chalcopyrite InCuS2, -3% (001) biaxial strain by DFT-PBEsol -> lowest optical phonon at the zone centre (negative if imaginary) 70.96 cm⁻¹, mean lattice thermal conductivity at 300 K 10.57 W/(m K), lattice thermal conductivity across the c axis at 300 K 9.809 W/(m K), lattice thermal conductivity along the c axis at 300 K 12.10 W/(m K), mean lattice thermal conductivity at 300 K with a single isotope of each element 10.64 W/(m K) [observed: unstrained InCuS2 (chalcopyrite, I-42d): thermal conductivity 3.7 W/(m K)]
SnCoLa3 in Pm-3m, -0.8% (111) biaxial strain by SevenNet-l3i5 (machine-learned potential) -> lowest optical phonon at the zone centre (negative if imaginary) 36.55 cm⁻¹
SnPbSi2Te6 in P312 by DFT (LDA) -> lowest optical phonon at the zone centre (negative if imaginary) 20.81 cm⁻¹
Al4In2P3As3 in P3m1, -2% (0001) biaxial strain by DFT-r2SCAN -> lowest optical phonon at the zone centre (negative if imaginary) 35.52 cm⁻¹
LiNa3H4Se4 in P1 by DFT-PBEsol -> lowest optical phonon at the zone centre (negative if imaginary) 37.28 cm⁻¹, mean electronic relative permittivity 3.180, long-wavelength refractive index (mean over directions) 1.783
V2ZrN in P4/nmm by DFT-PBEsol -> lowest optical phonon at the zone centre (negative if imaginary) 99.98 cm⁻¹
In3SbP2As2 in Amm2, at the lattice parameters of In3GaP2As2 by DFT-r2SCAN -> lowest optical phonon at the zone centre (negative if imaginary) -50.34 cm⁻¹
Cd8Se5Te3 in P3m1 by DFT-r2SCAN -> lowest optical phonon at the zone centre (negative if imaginary) 15.31 cm⁻¹, mean lattice thermal conductivity at 300 K 3.402 W/(m K), lattice thermal conductivity across the c axis at 300 K 3.641 W/(m K), lattice thermal conductivity along the c axis at 300 K 2.924 W/(m K), mean lattice thermal conductivity at 300 K with a single isotope of each element 3.442 W/(m K)
Sn2S5 in C2/m by DFT-PBEsol -> lowest optical phonon at the zone centre (negative if imaginary) -223.9 cm⁻¹
Ag3SiF7 in Cm, +4.5% biaxial strain in (100), no Poisson relaxation by DFT-PBEsol -> lowest optical phonon at the zone centre (negative if imaginary) 28.91 cm⁻¹
La3Cs3S3Te2Se in Cm by DFT-PBEsol -> lowest optical phonon at the zone centre (negative if imaginary) 42.68 cm⁻¹, mean electronic relative permittivity 5.638, long-wavelength refractive index (mean over directions) 2.374
Bi2Sr3 in P-3m1 by SevenNet-0 (machine-learned potential) -> lowest optical phonon at the zone centre (negative if imaginary) 42.41 cm⁻¹
ScPt5Al2 in I4/mmm, on the lattice of YPt5Al2 by DFT-HSE06 -> lowest optical phonon at the zone centre (negative if imaginary) 67.48 cm⁻¹
CuFr5O2Te in P4/mmm, -2% (110) biaxial strain by DFT-HSE06 -> lowest optical phonon at the zone centre (negative if imaginary) 24.84 cm⁻¹
Sn3Rh4Nb4Sb in P-43m, +0.5% (111) biaxial strain by DFT-PBEsol -> lowest optical phonon at the zone centre (negative if imaginary) 76.00 cm⁻¹
LiAuH2 in R-3m by DFT (LDA) -> lowest optical phonon at the zone centre (negative if imaginary) 242.7 cm⁻¹
Al2Ru in I4/mmm, uniaxial strain ∥ [110]: -0.75% by MACE-MPA-0 (machine-learned potential) -> lowest optical phonon at the zone centre (negative if imaginary) 230.5 cm⁻¹
VTiNbSi6 in Fmm2 by PET-OMAD-S (machine-learned potential) -> lowest optical phonon at the zone centre (negative if imaginary) 111.8 cm⁻¹
Pd2TiCa in P4/mmm by MACE-MPA-0 (machine-learned potential) -> lowest optical phonon at the zone centre (negative if imaginary) 81.03 cm⁻¹
CsHO in Cmc21, +3% biaxial strain in the (001) plane, other dimensions held by DFT-HSE06 (remark: doubtful: the cell isn't fully relaxed) -> lowest optical phonon at the zone centre (negative if imaginary) 39.72 cm⁻¹
Zn3CdSe4 in R3m, 3 GPa by PET-OMAD-S (machine-learned potential) -> lowest optical phonon at the zone centre (negative if imaginary) 29.90 cm⁻¹
CdCs2GeS4 in I-4 by MACE-MPA-0 (machine-learned potential) -> lowest optical phonon at the zone centre (negative if imaginary) 38.02 cm⁻¹
Li3Cs2At5 in C2/m, +3.6% (100) biaxial strain by DFT-r2SCAN -> lowest optical phonon at the zone centre (negative if imaginary) -46.85 cm⁻¹
Ba2Rh in Fm-3m by DFT-HSE06 -> lowest optical phonon at the zone centre (negative if imaginary) 66.64 cm⁻¹